Simulation summary

With DD-r²SCAN, we obtain for N on O's site in HfO2 in Pca21 (on the O site with 3 Hf neighbours at a mean 2.10 Å, net spin 1 μB at charge +4 and 0 μB at charge +3) (remark: it has rearranged away from the named sites; one charge is never the lowest (negative U); such values missed their lab check) a vertical emission energy for radiative electron capture at charge state +4 of 4.08 eV and a vertical valence-band-to-defect transition energy, initial charge +4 of 2.79 eV.

Calculations on a Cl atom (bonded to Al of the surface) of reacted SiH2Cl2 (split into ClH2Si (on Al and F) and Cl (on Al)) on AlN(0001) with a 3:4 ratio of adsorbed F to top-layer Al (at a coverage of 1.00/nm²) with r²SCAN ΔSCF on r²SCAN+rVV10 geometries (remark: its lab check passed, but had no case like this; the slab has an unscreened polarization field; the slab's own field lowers the top's lines by roughly 0.55 eV against the substrate's; other products may be lower) yield a Cl 2p3/2 binding energy (referenced to the vacuum level of the adsorbate-free surface, calibrated to one measured line) of 204.30 eV.